r2SCAN molecular dynamics gives the recoil ejection of SiCl from the surface of Cl-substituted H:Si(100)-(2×1) (3.4 Cl/nm² replacing H, originally one H per dimer atom) (kick along the outward normal to the group SiCl as a whole, which has 3 Si-Si bonds to the surface and whose Si lies 1.96 Å below the highest atom, 1.18 nm² cell at 0 K, one trajectory after a recoil of 10.13 eV) a ΔPE at 111.6 fs of 7.74 eV and a ΔPE at 140.2 fs of 8.06 eV.